## monoclinic HfO₂ (P2₁/c), hydrogen–nitrogen defect pair (Hᵢ–Nᵢ), charge -1, spin 1/2, about C1 symmetry, nucleus: Hf with 7 O at 2.05 to 2.36 Å and 1 N at 2.32 Å, 2.32 Å from the atom with the most spin
PBEsol on HSE06 geometries results
remark: this charge is never the stable one; the isotropic part lacks core polarization
Hf-177 isotropic HFCC: 37.0 MHz
axial part (A∥ − A_iso)/2 of the ¹⁷⁷Hf hyperfine tensor: 4.71 MHz